Computed values

1. Pr2(HPO3)3·H2O (P2_1/c), H self-interstitial, in equilibrium with the phases into which the crystal would decompose: r2SCAN with HSE06 band edges formation energy for EF in the middle of the band gap 0.79 eV
2. CaFe4O6 (Cmcm), (130) surface, ending in half a plane of CaO over O, from the bulk band edges: r2SCAN+U electron affinity 2.62 eV